Simulation summary

hybrid DFT (HSE06) run on trigonal Ge1 Sb2 Sc2 Se7 [P-3m1], under biaxial strain of -0.75% in the (0001) plane finished: calculated bandgap = 0.71 eV